Calculated properties

[DD-r2SCAN] wurtzite AlN (P6₃mc, hexagonal), C substitutional on N next to an Al monovacancy (C_N–V_Al), net spin moment: 1 μB for charge +1, 0 μB for charge 0, metastable defect configuration for charge +1 (remark: it has rearranged away from the named sites; one charge is never the lowest (negative U); the same atoms are lower as another defect): transition level above valence band (+1/0) = 2.60 eV, transition level below conduction band (+1/0) = 4.05 eV
[r2SCAN+rVV10//rev-vdW-DF2] reaction SiCH3* → CH3* + Si* on Si-terminated NbSi2(10-12) precovered with 9.8 C per nm², slab cell with a surface area of 1.53 nm² (remark: the same calculation in rev-vdW-DF2 missed its lab check on clean surfaces' barriers; the layer has a lower arrangement that the search missed; the surface itself rearranges; counts from the reactant's rearranged layer; the top may be too high, as its layer is in a higher form than the reactant's; the search may have missed a lower arrangement of the layer; may include a further rebuilding of the surface; the layer is metastable): energy of the transition state less that on the clean surface, both relative to the gas = 1.47 eV
[DD-r2SCAN] zinc-blende CdTe (F-43m), In on Cd's site, in its lowest form at each charge (remark: not checked against measurements): isotropic principal value of the elastic dipole (positive if it expands the crystal) (charge +1, Fermi level at the valence band top) = 1.7 eV
[ωB97M-V/C-PCM//B3LYP-D4] aqueous-phase scission of the germanium–oxygen bond in Ge(OH)-OGeOH (a molecular model for GeO) by the F⁻ ion, 3 additional explicit H₂O, etchant at 1 mol L⁻¹, associative reaction path (remark: this method missed its lab check; the change with temperature is unreliable; counts from a minimum that may not be reached): log10 of the Eyring rate per bond in s⁻¹ (80 °C, 1 mol/L of etchant) = 2.6
[optB88-vdW//rev-vdW-DF2] elementary step Al(N(CH₃)₂)F* → N(CH₃)₂* + AlF* on Ni₂Al₃(101̄1) (Al termination) (remark: the same calculation in rev-vdW-DF2 missed its lab check): activation barrier from the adsorbed reactant = 0.77 eV
[LAK ΔSCF on r2SCAN geometries] Mo(110)/amorphous Al₂O₃/Mo(110) with an excess of 6.2 O atoms nm⁻², Mo atom (bonded to 10 Mo at 2.58 to 3.23 Å and 1 Ti at 3.02 Å; bonded to the added Ti; in the electrode's outer plane) at Ti on Al's site (2.3 Å into the amorphous Al2O3 from the electrode's outer plane) in a stack (remark: atoms' shifts narrowly missed their lab check; one small model of the interface; the stack has a lower, rebuilt form; includes a wider rearrangement of the stack; atoms move off their sites): core-level Mo 3d binding-energy shift (relative to the same atom without the defect) = -0.19 eV
[DD-PBE0 on r2SCAN geometries] an extra Ni atom in organosilicate glass (SiCOH) with CH2 as a quarter of its bridges, charge +1, Fermi level at mid-gap, mean over cells' lowest sites (remark: not checked against measurements; the glass is a bond-switching model): solution energy (against a free Ni atom) = -1.42 eV
[r²SCAN] low-density amorphous structure of InGaZnO₄ at 5.53 grams per cubic centimetre, O atom (bonded to 1 In and 3 Zn; 2.79 Å from the defect) at an O vacancy with one H 4.3 Å away (charge +1; as H on metal; the missing O was bonded to 3 Ga and 1 Zn; the metals nearest to the vacant site are Ga at 2.1 Å, Zn at 2.2 Å, Ga at 2.4 Å, Ga at 2.5 Å and Ga at 3.1 Å) (remark: such values missed their lab check; a learned potential made the glass; the structure isn't a minimum in HSE06): quadrupole coupling C_Q of ¹⁷O = -2.09 MHz, field-gradient asymmetry η = 0.32
[r2SCAN + one-dimensional multiphonon theory with HSE06 coupling] cubic diamond (C), C self-interstitial (Cᵢ), spin magnetic moments of 0 and 1 μB in charge states 0 and -1, respectively (remark: the spin is unsure; may be a broken-symmetry spin state; such values missed their lab check badly, and real capture can be far faster): direct multiphonon capture cross-section at 300 K (electron capture at charge 0) = 2e-20 cm²
[PBEsol on r2SCAN geometries] Ti substituting for Mo in amorphous Mo₂C, site-averaged (remark: not checked against measurements; a learned potential made the glass; sites were chosen for an easy hop of the host's atom): binding energy to a neighbouring Mo vacancy (positive if they attract) = 0.07 eV, barrier to hop into a neighbouring Mo vacancy = 0.59 eV, activation energy of the vacancy hop relative to Mo's own (barrier difference less binding) = -0.47 eV
[r2SCAN+rVV10] organosilicate glass (SiCOH) with one methyl group to each Si (modelled as Si22C22O33H66), reaction Si-O + H2S → Si-SH + H-O of one molecule with one Si-O bond, at one 1.63 Å bond picked for a low transition state, with the attacked Si bonded to 3 O and 1 C, and the leaving O to 2 Si at an angle of 132° to the bond, before the molecule comes (remark: the glass is a bond-switching model): Bader charge of the attacked Si = 3.16 e, Bader charge of the leaving O = -1.64 e
[rev-vdW-DF2] reaction H2* → 2 H* on Ru/Si-terminated CsCl-type RuSi(110) precovered with 14.4 Si per nm², slab cell with a surface area of 0.97 nm² (remark: this method missed its lab check on clean surfaces' barriers; it binds differently on the clean surface): energy of the transition state less that on the clean surface, both relative to the gas = 1.08 eV
[PBE0-D4//rev-vdW-DF2] solid Sr(C9H10BN6)2 (C9H10BN6 has SMILES c1cnn([BH-](n2cccn2)n2cccn2)c1), P21/c molecular crystal with 4 formula units in the primitive unit cell (remark: the same calculation in rev-vdW-DF2 missed its lab check on differences between like compounds; melting and decomposition are ignored; this method overstates metal-organics' vapor pressures, on average over tenfold): log10 of the vapor pressure in Pa (25 °C) = -7.6, log10 of the vapor pressure in Pa (150 °C) = 0.3, log10 of the vapor pressure in Pa (200 °C) = 2.3, log10 of the vapor pressure in Pa (250 °C) = 3.8, sublimation temperature at a vapor pressure of 1 Torr = 469 K
[r2SCAN ΔSCF on r2SCAN+rVV10 geometries] fluorinated wurtzite ZnO(101̄0) slab, 11.9 F per nm², Si atom (in Cl3Si; bonded to 3 Cl, and to O of the surface) of reacted SiCl4 (split into Cl3Si (on O) and Cl (on Zn)), coverage = 0.75/nm2 (remark: its lab check passed, but had no case like this; the surface is metastable, as it has a lower form; other products may be lower): core-level Si 2p3/2 binding energy (from the vacuum level of the adsorbate-free surface, calibrated to one measured line) = 109.96 eV
[harmonic transition-state theory on rev-vdW-DF2] RuH₂(PF₃)₂* dissociation to RuH(PF₃)₂* + H* on the RuAl(110) surface exposing both Al and Ru (remark: this method missed its lab check on barriers; a bond is so stretched that an adsorbate may be little more than its pieces; a ligand is bound by another atom than usual): log10 of the forward rate constant in s⁻¹ (200 °C) = 9.9, log10 of the forward rate constant in s⁻¹ (300 °C) = 10.4, log10 of the forward rate constant in s⁻¹ (400 °C) = 10.7
[RPBE//rev-vdW-DF2] the reaction Al(CH3)2Cl* → Al(CH3)Cl* + CH3* on Al/Cu-terminated θ-CuAl2(101) (remark: this method puts whole depositions too far uphill): reaction energy (each species adsorbed separately) = 0.03 eV
[r²SCAN] amorphous In-Zn oxide (In:Zn = 1:3), O atom (bonded to 4 Zn; 2.66 Å from the defect) at interstitial H (charge -1; as a hydroxyl; nearest metals Zn at 2.3 Å, Zn at 2.4 Å, Zn at 2.5 Å, Zn at 2.5 Å and Zn at 2.5 Å) (remark: not checked against measurements; a learned potential made the glass; it may ionize in a larger cell; metals trap two of the electrons, and in HSE06 such forms are almost never as stable as charge +1; without the cell's charged background, about 0.2 eV higher per unit of positive charge; with the core hole its sign may differ): initial-state O 1s binding-energy shift (relative to its element's mean in the defect-free film) = -0.03 eV, initial-state O 1s binding-energy shift (relative to the same atom without the defect) = -0.05 eV
[PBEsol ΔSCF on HSE06 geometries] Si₄O₅N₂-on-silicon system with (001) substrate orientation, O atom (bonded to 3 Si at 1.73 to 1.84 Å; 4.6 Å from the defect's centre; 0.7 Å into the amorphous Si4O5N2 from the interface) at an O vacancy (charge +1; spin moment 1 μB; 4.7 Å into the amorphous Si4O5N2 from the interface) in a stack (remark: atoms' shifts narrowly missed their lab check; one small model of the interface; atoms move off their sites; a bond of the stack has broken): initial-state part of the O 1s shift (relative to the mean line inside the amorphous Si4O5N2 without the defect) = 2.32 eV, final-state (screening) part of the O 1s shift (relative to the mean line inside the amorphous Si4O5N2 without the defect) = -0.88 eV
[transition-state theory on rev-vdW-DF2//r2SCAN+rVV10] amorphous Si₃N₄ functionalized with NH₂ (4.3/nm²) and NH (4.3/nm²), etch step (*N)2(*NH)Si(OH) + H2O(g) → (*N)(*NH)Si(OH)2 + *NH (H2O breaking the Si-N back bond (to *N)), at the silicon atom that originally has one 1.64 Å Si-O bond and 1.71, 1.79 and 1.86 Å Si-N bonds, losing the 1.86 Å bond, 1.16 nm² per cell (remark: r2SCAN+rVV10 missed its lab check on barriers; a higher saddle may lie on the way; its edge-sharing tetrahedra may be unusually reactive; one patch of a glass that a learned potential made; one site of one small amorphous model; the surface is metastable, as it has a lower form): log10 of the rate of crossing the barrier in s⁻¹ (from the gas at 1 Torr, per free site, 250 °C) = -6.7, log10 of the rate of crossing the barrier in s⁻¹ (from the gas at 1 Torr, per free site, 600 °C) = -3.2, log10 of the rate constant of crossing the barrier in s⁻¹ (from the adsorbed state, 25 °C) = -14.1, log10 of the rate constant of crossing the barrier in s⁻¹ (from the adsorbed state, 250 °C) = -2.9, log10 of the rate constant of crossing the barrier in s⁻¹ (from the adsorbed state, 600 °C) = 3.0
[ωB97M-V/C-PCM//B3LYP-D4] aqueous conversion of H₃PO₄ and Ge(OH)(SiH₃)₃ into H₂O and P(O)(OH)₂(OGe(SiH₃)₃), 1 M undissociated species in pure water, implicit solvent only (remark: checked against only a few measurements): Gibbs energy of reaction at 25 °C = -16.2 kJ/mol
[PBE0-D3(BJ) on r2SCAN+rVV10 geometries] La₂Si₂O₇ in non-crystalline form, reaction Si-O + HCl → Si-Cl + H-O of one molecule with one Si-O bond, at one 1.63 Å bond picked for a low product, with the attacked Si bonded to 4 O, and the leaving O to 1 Si and 3 La at angles of 86°, 89° and 155° to the bond (remark: the same calculation in r2SCAN+rVV10 missed its lab check on reaction energies; a learned potential made the glass; other bonds change too; the search is unsure in glasses with a metal; the molecule falls apart with no barrier; includes a lasting rearrangement of the glass): reaction energy (from the free gas and the empty glass, negative if favourable) = -0.09 eV
[RPBE//r2SCAN+rVV10] α-cristobalite SiO₂(101) surface with 4.9 OCH₃ groups per nm², etch step (*O)3Si(OCH3) + H2O(g) → (*O)3Si(OH) + CH3OH(g) (H2O replacing OCH3), A_cell = 1.63 nm² (remark: r2SCAN+rVV10 missed its lab check on barriers): activation barrier (from the adsorbed state) = 1.78 eV, transition-state energy (relative to the separated reactants) = 1.74 eV, reverse barrier (from the adsorbed products) = 1.65 eV
[r2SCAN ΔSCF] amorphous phase of In-Ga-Zn-O with 1:4:1 cation stoichiometry, O atom (neighbours Ga at 1.92 Å (which has 6 O), Ga at 2.04 Å (5 O), In at 2.12 Å (6 O), In at 2.28 Å (6 O)), quenched sample no. 8, free of defects (remark: not checked against measurements; a learned potential made the glass): core-level O 1s binding-energy shift (relative to its element's mean in the defect-free film) = -0.29 eV
[DD-PBE0] hydrogen interstitial defect in amorphous In-Si-Zn oxide of metal composition In:Si:Zn = 3:1:2 (remark: a learned potential made the glass; leaves out levels buried in the valence band): standard deviation over sites of the filled Kohn-Sham level of H (charge -1) = 0.34 eV
[rev-vdW-DF2] SiCl₂F₂* dissociation to SiCl₂F* + F* on the Ti₅Si₃(0001) surface exposing both Si and Ti (remark: this method missed its lab check; the program warned about an electronic state; the barrier may be too low, as DFT didn't follow the whole path; it probably has a faster way to split): activation barrier from the adsorbed reactant = 0.17 eV, energy of the transition state relative to the gas-phase reactant = -2.00 eV
[r²SCAN] amorphous phase of In-Ga-Zn-O with 5:1:3 cation stoichiometry, O atom (bonded to 1 In, 1 Ga and 1 Zn; 3.28 Å from the defect) at an O vacancy holding one H (charge -1; as H on metal; the missing O was bonded to 2 In, 1 Ga and 1 Zn; nearest metals Ga at 1.8 Å, In at 2.1 Å, In at 2.2 Å, Zn at 2.2 Å and In at 3.5 Å) (remark: not checked against measurements; a learned potential made the glass; it may ionize in a larger cell; metals trap two of the electrons, and in HSE06 such forms are almost never as stable as charge +1; without the cell's charged background, about 0.2 eV higher per unit of positive charge; with the core hole its sign may differ): initial-state O 1s binding-energy shift (relative to its element's mean in the defect-free film) = -0.19 eV, initial-state O 1s binding-energy shift (relative to the same atom without the defect) = -0.20 eV
[scalar-relativistic MP2] an isolated pair of neutral Re and Os atoms, lowest electronic state found, spin-unrestricted (remark: unlike r2SCAN's): net number of unpaired spins (1.6 Å apart) = 1
[transition-state theory on RPBE//r2SCAN+rVV10] bare W(110) facet, reaction SiH3(NiPr2) → SiH3* + NiPr2* (dissociative adsorption), in-plane supercell area 1.13 nm² (remark: r2SCAN+rVV10 missed its lab check on barriers): log10 of the rate constant of crossing the barrier in s⁻¹ (from the adsorbed state, 100 °C) = -4.9, log10 of the rate constant of crossing the barrier in s⁻¹ (from the adsorbed state, 200 °C) = -1.1, log10 of the rate constant of crossing the barrier in s⁻¹ (from the adsorbed state, 300 °C) = 1.3, log10 of the rate constant of crossing the barrier in s⁻¹ (from the adsorbed state, 400 °C) = 3.1
[r2SCAN+rVV10] 4H-SiC(112̄0) with 11.2 HCl nm⁻² adsorbed on the initially clean surface, 1.07 nm² slab cell (remark: a rebuilt layer, which a real surface needn't reach; from a provisional projection): mean ICOHP of the intact back bonds to C before the modification (lifted surface Si bonded to 2 Cl of the added atoms) = -9.25 eV, mean ICOHP of the intact back bonds to C after the modification (lifted surface Si bonded to 2 Cl of the added atoms) = -6.94 eV
[RPBE at r2SCAN's lattice] ZrSiO4 (I41/amd), N on O's site next to P on Si's site, charge +1, Cs symmetry: mean distance from P to 3 O neighbours (for the defect's P) = 1.551 Å, bond length N-P (at the defect) = 1.627 Å
[RPBE on r2SCAN geometries] TaC (Fm3̄m, cubic), indium impurity atoms dissolved, chemical potentials bounded by the elemental phases or spontaneous vacancy formation, competing compounds not considered (remark: not checked against measurements): equilibrium activation energy of diffusion as an interstitial, from its most stable site (Ta-rich) = 11.65 eV, equilibrium activation energy of diffusion as an interstitial, from its most stable site (C-rich) = 12.06 eV
[r²SCAN] beta-Ga2O3 (C2/m), Al on Ga's site next to interstitial O, charge 0, at a 6-fold site of Ga and a 3-fold site of O, C1 symmetry, atom: the defect's O, with 1 O and 1 Ga as neighbours: bond angle O-O-Ga = 105 degrees